First-principles data

Task: estimate the DFT (r2SCAN) result for Sc8Ir2CuAu3In2 (Pm).
Answer: average DOS within approximately ±0.4 eV of the Fermi level 0.584 states/eV per atom and E_mix (ref. Sc4IrCu2In and Sc4IrAu2In, both R-3m) 1.134 meV atom⁻¹

Q: What does DFT (r2SCAN) give for In3BiSSeTe4 (Cm) (remark: doubtful: it includes the strain energy of another functional's geometry)?
A: The ΔH_f is -0.40 eV per atom.

Q: What does hybrid DFT (HSE06) give for tin incorporated on the antimony sublattice (next to 4 Al) in In2Al3As3Sb2 (Imm2, #44) (sublattice concentration 1/10) (remark: doubtful: it includes the strain energy of another functional's geometry)?
A: The substitution energy is 1.77 eV.

Q: What does hybrid DFT (HSE06) give for the (110) surface of MgW4Ir5 (P4/mmm, #123) (t_film = 5.9 Å) (remark: doubtful: it includes the strain energy of another functional's geometry)?
A: The specific surface energy is 3.41 J m-2.

Task: estimate the hybrid DFT (HSE06) result for Cd2Zn2S3Se (Cm).
Answer: mean separation ⟨d⟩ between cadmium and its 4 closest neighbors 2.548 Å

Q: What does DFT (PBEsol) give for Ga4Al3P4As3 (R3m, #160)?
A: The theoretical largest energy gap near the Fermi level is 1.183 eV and the theoretical energy separation between the highest filled and lowest empty states is 1.183 eV.

Q: What does hybrid DFT (HSE06) give for neutral molybdenum on the tantalum site in TaNbMoP3 (Amm2, #38) (30-atom supercell, referenced to the pure elements) (remark: doubtful: it includes the strain energy of another functional's geometry)?
A: The E_f is 0.96 eV.

Q: What does DFT (r2SCAN) give for the (100) surface of Ga5P3As2 (C2, #5) (t_film = 13.1 Å)?
A: The ⟨d_NN⟩ is 2.405 Å, the vertical distance between the film's topmost and bottommost nuclei is 12.17 Å and the smallest interatomic separation is 2.340 Å.

Q: What does DFT (r2SCAN) give for a neutral Cu interstitial in Cd3Hg3S2Te4 (Pm) (24-atom cell, from the pure elements)?
A: The E_f is 1.06 eV.

Task: estimate the MGGAC result for Hg substituting for Al (4-fold site) in Ca2Al2O5 (Ima2) (1 in 8) (remark: doubtful: the moment doesn't fit the electron count, so bands are partly filled on this k-mesh).
Answer: total spin moment per cell 0.777 μ_B and highest spin moment of any atom 0.119 μ_B

Task: estimate the r2SCAN+D4 result for the (010) surface of Rb5H3Cl2 (C2/m, #12) (t_film = 6.5 Å) (remark: doubtful: the cells may differ in a second way, such as a distortion that only some of them made, so their differences needn't come from the stated change).
Answer: E_vac − E_CBM 0.35 eV

Q: What does DFT (PBEsol) give for the (100) surface of ZrMn2B2 (I4/mmm, #139) (t_film = 11.8 Å)?
A: The average DOS within approximately ±0.2 eV of the Fermi level is 0.756 states/eV per atom, the spin polarization ratio near the Fermi energy is 30.69 % and the highest spin moment of any atom is 2.495 μ_B.

Q: What does SOGGA give for Li8Te3SeO16 (P2, #3) (remark: doubtful)?
A: The orientationally averaged effective hole mass (harmonic average) is 3.928 mₑ.

Task: estimate the hybrid DFT (HSE06) result for the neutral aluminum vacancy (13-fold site) in Ir3PtAl4 (P4/mmm, #123) (32-atom supercell, referenced to the pure elements) (remark: doubtful: it includes the strain energy of another functional's geometry).
Answer: E_f 2.80 eV

Q: What does DFT (LDA) give for a neutral Te vacancy (next to 2 Mn and 4 Sn) in MnSn4Te5 (I4) (30-atom cell) (remark: not the ground state; doubtful: the moment doesn't fit the electron count, so bands are partly filled on this k-mesh)?
A: The total spin moment per cell is 13.82 μ_B and the highest spin moment of any atom is 4.596 μ_B.

Q: What does optB88-vdW give for the (100) surface of LaPdNiGe2 (P4/nmm, #129) (t_film = 8.4 Å) (remark: doubtful: it includes the strain energy of another functional's geometry)?
A: The specific surface energy is 1.33 J m-2.

Q: What does sX-LDA give for a sheet of SbAsTe3 (Pnma) (3 layers)?
A: The E_vac − E_CBM is 4.37 eV.

Q: What does SG4 give for the neutral titanium vacancy in Ti2WNi (Fm-3m, #225) (32-atom simulation cell)?
A: The average DOS within approximately ±0.4 eV of the Fermi level is 0.907 states/eV per atom.

Q: What does MACE-MPA-0 (machine-learned potential) give for the (110) surface of Ca3CuN2O (P4/mmm) (9.8 Å film)?
A: The specific surface energy is 0.61 J m-2.

Task: estimate the HISS+SOC result for S substituting for O in NaBi3O4Br2 (Amm2) (1 in 12).
Answer: theoretical largest energy gap near the Fermi level 2.978 eV and theoretical energy separation between the highest filled and lowest empty states 2.978 eV

Task: estimate the WC result for CoNiPt2 (P-1, #2).
Answer: average DOS within approximately ±0.4 eV of the Fermi level 1.236 states/eV per atom, spin polarization ratio near the Fermi energy -51.73 % and highest spin moment of any atom 1.895 μ_B

Task: estimate the hybrid DFT (HSE06) result for the (001) surface of LaCrS3 (Pnma, #62) (t_film = 19.4 Å).
Answer: E_vac − E_CBM 4.09 eV

Q: What does DFT (r2SCAN) give for the (110) surface of Ti2RhS4 (C2/m) (9.7 Å film)?
A: The ⟨d_NN⟩ is 2.345 Å, the vertical distance between the film's topmost and bottommost nuclei is 9.111 Å and the smallest interatomic separation is 2.272 Å.

Q: What does HSE12s give for the (11-20) surface of Mg6Pd2Cu (P-3m1, #164) (t_film = 6.9 Å)?
A: The workfunction is 3.85 eV.